Computed values

With DFT (r2SCAN), we obtain for Nb3Rh2Ir3 (Pmmm) a bulk modulus of 278 GPa.